First-principles data

## dizirconium silicide [I4/mmm, tetragonal], (100) face, 7.7 Å film
PBEsol results
surface energy: 2.07 J/m²

## TaNi₃ [P6₃/mmc, hexagonal], (0001) face, 8.5 Å film
EAM (force field) results
surface energy: 2.05 J/m²